Calculated properties

Q: What does DFT (r2SCAN) give for SrZn2Ga2N4 (space group No. 83)?
A: The rigidity modulus is 69 GPa and the modulus of elasticity is 177 GPa.